Simulation summary

r²SCAN predicts that Ca2Ir3ZnGa4 (P-4m2) has a states at the Fermi level of 0.46 per eV per atom.